Calculated properties

Ca8NiAg2 (space group C2/m) was studied in DFT (r2SCAN), where its average Bader volume of Ca equals 24.8 Å³, its average Bader volume of Ni equals 49.5 Å³ and its average Bader volume of Ag equals 57.6 Å³.

Within DFT (r2SCAN), orthorhombic Ti4Zn3Al (space group Pmmm) is found to have a Bader partial charge averaged over Ti sites of 0.95 e, a Bader partial charge averaged over Zn sites of -1.08 e and a Bader partial charge averaged over Al sites of -0.58 e.

Within hybrid DFT (HSE06), monoclinic Na2AlRh2O6 (space group C2/m) is found to have a calculated minimum direct band gap of 1.99 eV.

orthorhombic C5H2N4 (space group Pca21) was studied in r2SCAN+rVV10 shifted to the HSE06 gap, where its refractive index n (λ → ∞) equals 1.85, its electronic dielectric constant equals 3.43, its real part of the complex refractive index at 589 nm equals 1.94, its Δn(λ → ∞) equals 0.347, its birefringence (λ = 589 nm) equals 0.364 and its Abbe coefficient equals 11.

trigonal Ni2Ga2Ge (space group P-3m1) was studied in DFT (r2SCAN), where its R at λ = 450 nm equals 49 %, its R at λ = 550 nm equals 52 %, its R at λ = 633 nm equals 56 % and its R at λ = 650 nm equals 57 %.

Within DFT (r2SCAN), monoclinic Y2Ni2Al (space group C2/c) is found to have a R at λ = 450 nm of 54 %, a R at λ = 550 nm of 54 %, a R at λ = 633 nm of 58 % and a R at λ = 650 nm of 59 %.

Within DFT (r2SCAN), Ta2Nb5Ni6 (space group R-3m) is found to have a CIELAB lightness of 81, a CIELAB a* of -1, a CIELAB b* (+ yellow, − blue) of 0.00 and a C* value in CIELAB color space of 1.

Within DFT (r2SCAN), trigonal Mn4Fe2Ga3 (space group P-3m1) is found to have a ΔEf of -0.1 eV per atom.

Within DFT (r2SCAN), hexagonal Ca2TiIr3 (space group P63/mmc) is found to have a Ca 3d projected DOS at the Fermi level (states/eV per Ca atom) of 0.32, a Ti 3d projected DOS at the Fermi level (states/eV per Ti atom) of 1.13 and an Ir 5d projected DOS at the Fermi level (states/eV per Ir atom) of 0.66.

Within r2SCAN+rVV10, hexagonal ordered Rb2.5Li0.5Bi (space group P63/mmc) is found to have an E above hull of 18 meV per atom, an atomisation energy per atom of 1.85 eV per atom, a crystal density of 3.78 g/cc and a ΔEf with SOC of -0.488 eV per atom.

Within DFT (r2SCAN), monoclinic LiYb(CO3)2 (space group C2/c) is found to have a Bader partial charge averaged over Li sites of 0.90 e, a Bader partial charge averaged over Yb sites of 2.27 e, a Bader partial charge averaged over C sites of 2.39 e and a Bader partial charge averaged over O sites of -1.33 e.

Y2IrZnC (space group P4/mmm) was studied in DFT (r2SCAN), where its C 2p orbital occupancy per atom equals 3.3 and its DOS-weighted average of E − EF over occupied C 2p states equals -4.43 eV.

Rb3AgBe2F8 (space group P-3m1) was studied in r2SCAN shifted to the HSE06 gap, where its optical absorption edge at 1 μm⁻¹ (direct transitions only) equals 8.25 eV, its calculated onset energy in excess of the band gap Eg equals 2.36 eV, its optical absorption edge at 10 μm⁻¹ (direct transitions only) equals 8.62 eV, its direct optical absorption coefficient α at λ = 589 nm equals 0.00 per μm and its ideal solar cell efficiency for a 0.5 μm thick absorber with direct absorption only equals 0.0 %.

orthorhombic Y2PtAg3 (space group Pmm2) was studied in DFT (r2SCAN), where its absorption cross section per unit volume of a small sphere in water from 400 to 700 nm equals 30 μm²/μm³ and its absorption cross section per unit volume of a small sphere in water from 700 to 1350 nm equals 4.7 μm²/μm³.

monoclinic Rb2WBr6 (space group C2/m) was studied in r2SCAN+U+rVV10, where its bulk elastic modulus equals 18 GPa.

Within DFT (r2SCAN), monoclinic Sc4GeSe2S (space group P2/m) is found to have an elastic modulus c11 of 161 GPa, an elastic modulus c12 of 45.2 GPa, an elastic modulus c13 of 55.4 GPa, an elastic modulus c22 of 161 GPa, an elastic modulus c23 of 57.5 GPa and an elastic modulus c33 of 149 GPa.